Simulation summary

Mo(110) (clean surface), surface Mo atom (bonded to 10 Mo, and to O of the adsorbate; level with the adsorbate-free surface's top heavy atom; one of 3 alike) beside intact adsorbed CF3COOH, at a coverage of 0.89/nm²
functional: r2SCAN ΔSCF on r2SCAN+rVV10 geometries
remark: its lab check passed, but had no case like this
binding energy of the Mo 3d5/2 photoemission line (zero at the Fermi level, calibrated using one measured line): 227.85 eV
Mo 3d5/2 BE shift from the substrate signal: -0.04 eV
Mo 3d5/2 CLS in the initial-state approximation, relative to the substrate peak: 0.11 eV
final-state contribution to the Mo 3d5/2 core-level shift relative to the substrate peak: -0.15 eV